MnHf2 (space group #63) by DFT (r2SCAN) -> μ0M 0.65 T, spin polarization ratio at the Fermi level -1 %